Simulation summary

## diamond cubic Si [Fd-3m], Au on Si's site next to S on Si's site, net spin 1 μB at charge 0 and 0 μB at charge -1
DD-r2SCAN results
remark: such barriers missed their lab check, and real ones can be far lower
classical capture barrier from the configuration-coordinate curves (electron capture at charge 0): 0.00 eV
Marcus capture barrier (electron capture at charge 0): 0.00 eV
Marcus capture barrier (hole capture at charge -1): 1.34 eV

## monoclinic ZrO2 [P21/c], vanadium (V, which isn't a vacancy) on Zr's site, net spin 0 μB at charge +1 and 1 μB at charge 0
hybrid DFT (HSE06) results
remark: the host also self-traps holes; such barriers missed their lab check, and real ones can be far lower
classical capture barrier from the configuration-coordinate curves (hole capture at charge 0): 0.19 eV
Marcus capture barrier (hole capture at charge 0): 0.09 eV

## CuAu-I ordered InGaAs₂, point defect Ag_Ga, net spin 1 μB at charge -1 and 0 μB at charge -2
DFT (r2SCAN) results
remark: one charge would lose its carrier to a band; from an extrapolated curve; such barriers missed their lab check, and real ones can be far lower
classical capture barrier from the configuration-coordinate curves (electron capture at charge -1): 0.10 eV
classical capture barrier from the configuration-coordinate curves (hole capture at charge -2): 0.40 eV

## hexagonal germania, point defect Hᵢ, net spin 1 μB at charge 0 and 0 μB at charge -1
hybrid DFT (HSE06) results
remark: one charge is never the lowest (negative U); one vibration describes it poorly; such barriers missed their lab check, and real ones can be far lower
classical capture barrier from the configuration-coordinate curves (electron capture at charge 0): 0.15 eV
Marcus capture barrier (electron capture at charge 0): 0.12 eV
Marcus capture barrier (hole capture at charge -1): 0.59 eV

## HZO [Pc], Va_Zr–Va_O center, on the O site with 2 Hf + 1 Zr neighbours at a mean 2.11 Å, net spin 1 μB at charge +1 and 0 μB at charge 0, in a metastable form at charge 0
DD-r2SCAN results
remark: the host also self-traps holes; from an extrapolated curve; such barriers missed their lab check, and real ones can be far lower
classical capture barrier from the configuration-coordinate curves (hole capture at charge 0): 0.02 eV

## α-quartz silica, Ge_Si–B_Si center, net spin 1 μB at charge -2 and 0 μB at charge -3, in a metastable form at charge -2
hybrid DFT (HSE06) results
remark: it has rearranged away from the named sites; one charge is never the lowest (negative U); the pair isn't bound at some charges; an unsure charge correction; such barriers missed their lab check, and real ones can be far lower
classical capture barrier from the configuration-coordinate curves (electron capture at charge -2): 0.18 eV
Marcus capture barrier (electron capture at charge -2): 0.24 eV

## IGZO [P2/m], Hᵢ–Va_In center, with its cations ordered, on the In site with 6 O neighbours at a mean 2.19 Å, net spin 1 μB at charge -1 and 0 μB at charge -2
HISS results
remark: from an extrapolated curve; such barriers missed their lab check, and real ones can be far lower
classical capture barrier from the configuration-coordinate curves (hole capture at charge -2): 0.08 eV

## rutile titanium dioxide, point defect Au_Ti, net spin 1 μB at charge 0 and 0 μB at charge -1, in a metastable form at charge 0 and -1
HISS results
remark: one charge is never the lowest (negative U); depends on the cell's size; a lower state was found; from an extrapolated curve; such barriers missed their lab check, and real ones can be far lower
classical capture barrier from the configuration-coordinate curves (electron capture at charge 0): 0.23 eV